First-principles data

Formula  Symmetry  Functional  Result
cubic CoRhAs  #216  DFT (r2SCAN)  colour parameter L* 81; a* (CIELAB colour) 2; yellowness (b*) 7; CIELAB chroma C* 7
tetragonal Mn₂Pt₉Ag  #123  DFT (r2SCAN)  calculated band-gap energy (incl. SOC) 0.00 eV